[HSE06] monoclinic Sc6GeTe4S in C2/m: volume = 23.3 Å³ per atom
[PBEsol] orthorhombic Zr2Pb3SrS4Te4 in Amm2: volume = 28.2 Å³ per atom